Calculated properties

Within r2SCAN+rVV10, the reaction Hf-O + HF → Hf-F + H-O of one molecule with one Hf-O bond in a-Hf2Si2O5N2 (at one 1.89 Å bond picked as typical, with the attacked Hf bonded to 3 O and 2 N, and the leaving O to 1 Si and 1 Hf at an angle of 157° to the bond) (remark: a learned potential made the glass; the attacked bond doesn't fully break) is found to have a zero-point energy (ZPE) contribution to the transition state energy, referenced to the isolated molecule and the empty glass of 0.08 eV and a zero-point vibrational energy correction to the reaction energy (isolated molecule and bare glass as reactants) of 0.10 eV.

Cu at the Σ3 (111)[1-10] symmetric tilt grain boundary of bcc Mo (Γ = 1/0.69 atoms/nm²) was studied in r2SCAN (remark: not checked against measurements), where its FS segregation energy with the solute in its most stable site on either fracture surface, substitutional site in bulk Mo as zero (negative = bound) equals -1.37 eV.

Within LDA on r2SCAN+rVV10 geometries, a short-circuited Ru(0001)/Hf0.5Zr0.5O2(111)/Ru(0001) capacitor with a polar Pca2_1 film (6 cation planes thick, ordered alloy, hcp Ru strained to fit the film, abrupt single-domain model, polarization counted from cubic fluorite, polarized from bottom to top, with one O vacancy just above cation plane 5 from the bottom (by its place in the cubic fluorite), on a site that is threefold in the bulk, one per 45 Å², neutral cell) (remark: not checked against measurements) is found to have a defect formation energy of the vacancy (chemical potential from O2 at 0 K, no correction applied) of 5.41 eV.

Nd-doped tetragonal (P42/nmc) ZrO2 with Nd on 12.5% of cation sites and compensating vacancies on 3.12% of O sites (no applied stress, one SQS realization with cell contents Zr28Nd4O62) was studied in r2SCAN+rVV10 (remark: this method missed its lab check), where its mean static k value at fixed strain equals 34.7, its lowest principal static κ at fixed strain equals 25.1, its ε_2^S (static, ε_1^S ≤ ε_2^S ≤ ε_3^S, principal values) equals 35.0 and its ε_max^S (static, largest principal value) equals 44.1.